CdGeO3 ilmenite [R-3, No. 148]
functional: r²SCAN+U
magnetization M: 0.0 μB/atom

Cs2Pt(BrO3)6 [R-3, No. 148]
functional: r2SCAN meta-GGA
magnetization M: 0.0 μB/atom

Dy2Co2In [Cmmm, No. 65]
functional: r2SCAN meta-GGA
remark: 4f moments left out
magnetization M: 0.0 μB/atom

Ag16Sn7WSe16S8 [Pm, No. 6]
functional: r²SCAN+rVV10
magnetization M: 0.0 μB/atom

TbLu [P-6m2]
functional: r2SCAN meta-GGA
remark: 4f moments left out
magnetization M: 0.6 μB/atom

Pd23AuSb12Te12 [R3]
functional: r2SCAN meta-GGA
magnetization M: 0.0 μB/atom

K2HgSnTe4 [I-42m, No. 121]
functional: r2SCAN meta-GGA
magnetization M: 0.0 μB/atom

Ba16PrAg8Sc7O32 [I4/mmm, No. 139]
functional: r2SCAN meta-GGA
remark: 4f moments left out
magnetization M: 0.0 μB/atom

Pb2P2Se6 [P21/c, No. 14]
functional: r²SCAN+rVV10
magnetization M: 0.0 μB/atom

LaPt2Al2 [I4/mmm, No. 139]
functional: r2SCAN meta-GGA
magnetization M: 0.0 μB/atom

HfRh4In3 [P4/mmm, No. 123]
functional: r²SCAN+rVV10
magnetization M: 0.0 μB/atom

V3GaN [Cmcm, No. 63]
functional: DFT (PBEsol)
magnetization M: 0.0 μB/atom

ZrCu2Si2 [I4/mmm]
functional: r2SCAN meta-GGA
magnetization M: 0.0 μB/atom

BaPd4Bi12 [Im-3]
functional: r²SCAN+rVV10
magnetization M: 0.0 μB/atom

Ge3As2Se6 [R-3m, No. 166]
functional: HSE06+D3
magnetization M: 0.0 μB/atom

BaZnSbF [P4/nmm]
functional: r2SCAN meta-GGA
magnetization M: 0.0 μB/atom

Ga2O3 [Pbcn, No. 60]
functional: r2SCAN meta-GGA
magnetization M: 0.0 μB/atom

Sc4Ag3Al [P4/mmm, No. 123]
functional: r2SCAN meta-GGA
magnetization M: 0.0 μB/atom

Li2InAlS4 [I-4, No. 82]
functional: r²SCAN+rVV10
magnetization M: 0.0 μB/atom

LaIrAs [I41md, No. 109]
functional: r2SCAN meta-GGA
magnetization M: 0.0 μB/atom

Pb2Te3O8 [Cmcm, No. 63]
functional: r2SCAN meta-GGA
magnetization M: 0.0 μB/atom

Ti3Ni7 [C2/m, No. 12]
functional: OFR2
magnetization M: 0.0 μB/atom

Ag(SeO3)Br [P-1, No. 2]
functional: r²SCAN+rVV10
magnetization M: 0.0 μB/atom

BaCaAg3 [Cmcm, No. 63]
functional: DFT (PBEsol)
magnetization M: 0.0 μB/atom

Ni2MnTe3 [P21/m, No. 11]
functional: r²SCAN+rVV10
remark: the magnetic order is undecided
magnetization M: 0.4 μB/atom

PaHfTc2 [Fm-3m, No. 225]
functional: r2SCAN meta-GGA
magnetization M: 0.0 μB/atom

RbSbS2 [P-1, No. 2]
functional: r²SCAN+rVV10
magnetization M: 0.0 μB/atom

LaPtSbO6 [P312, No. 149]
functional: r2SCAN meta-GGA
magnetization M: 0.0 μB/atom

Zn3V2O8 [Cmce]
functional: HSE06 hybrid DFT
magnetization M: 0.0 μB/atom

Ca4Fe9O17 [P1]
functional: r²SCAN+U+rVV10
magnetization M: 0.5 μB/atom

Ni4Os3 [I4/mmm, No. 139]
functional: r2SCAN meta-GGA
remark: the magnetic order is undecided
magnetization M: 0.0 μB/atom

Tl2Zr3Te6 [C2/m, No. 12]
functional: r²SCAN+rVV10
magnetization M: 0.0 μB/atom